First-principles data

Al$_{2}$MoTi$_{3}$ (P$\bar{3}$m1, trigonal) / SCAN+rVV10 / N(E) within ~0.2 eV of E$_{F}$: 0.399 states/eV per atom
2H-aluminum nitride / B3LYP / theoretical band gap: 6.22 eV; vs experiment: band gap = 6.2 eV (2H, direct)
GeAlSbSe (P3m1, trigonal) / EV93 / average electron effective mass: 0.19 mₑ
BiSbAlS$_{4}$Br (Cm, monoclinic), -2.4% biaxial strain in the (001) plane / B1WC / theoretical band gap: 2.22 eV
α-sodium azide / DD-PBE0 / theoretical lowest direct bandgap: 7.895 eV
BiNa$_{4}$K$_{2}$As (Pmm2, orthorhombic) / PBEsol / lowest q = 0 optical phonon frequency ν$_{opt}$ (minus sign if imaginary): 39.96 cm⁻¹
Hf2RhAu (P4/mmm) / HSE06 / N(E) within ~0.2 eV of E$_{F}$: 0.660 states/eV per atom / avg. Fermi velocity v$_{F}$: 5.164 10⁵ m/s
Ta$_{6}$Zr$_{3}$B$_{2}$C (C2/m, monoclinic) / r2SCAN / ΔE$_{f}$: -0.31 eV per atom